Calculated properties

Q: What does r2SCAN+rVV10 give for isolated Ag_ad on Cu(110) (biaxial tension, ε = 1.5%)?
A: The ΔE_ex (exchange with a surface atom) is 0.163 eV.

Task: estimate the r2SCAN+rVV10 result for Pt_1 on Ta(100).
Answer: ΔE_ex (exchange with a surface atom) 1.576 eV